Simulation summary

compound; case; functional; remark; result
the aqueous cleavage of the Nb-O bond of NbO(OH)2-ONbO(OH)2 (a cluster model of Nb2O5) by H2O2 (keeping its O-O bond); 3 further explicit waters, etchant at 1 mol/L, a path on which the metal first binds the new group; ωB97M-V/C-PCM//B3LYP-D4; "this method missed its lab check; includes the metal's uptake of water; the metal may hold too few waters; forms with a further bridge, which can be much lower, were left out"; "Gibbs free energy of the third intermediate (bond intact, new non-water ligand on the metal) relative to the separated reactants at 25 °C -80.0 kJ/mol; free energy of the product complex with respect to the isolated reactants at 25 °C -50.3 kJ/mol"
Si–N bond-breaking reaction between HF2⁻ and a cluster mimicking silicon nitride (SiF3-N(SiH3)2) under aqueous conditions; 4 further explicit waters, etchant at 1 mol/L, associative path; r2SCAN-D4/SMD//B3LYP-D4; this method missed its lab check; "ΔG(separated reactants → adduct IM3) at 25 °C -63.3 kJ/mol; relative Gibbs energy of TS4 (Si-N bond breaking, 25 °C, separated reactants set to zero) -59.0 kJ/mol; free energy of the product complex with respect to the isolated reactants at 25 °C -81.9 kJ/mol"